Calculated properties

Within PBE, W2Ti2Zr in I4/mmm is found to have a bulk modulus B of 144 GPa.

Be3Mo in R-3m was studied in r²SCAN, where its bulk modulus B equals 184 GPa.

TiWRu8 in Amm2 (no spin) was studied in r²SCAN, where its bulk modulus B equals 303 GPa.

Ni2LuB2 in C2/c was studied in r²SCAN, where its bulk modulus B equals 179 GPa.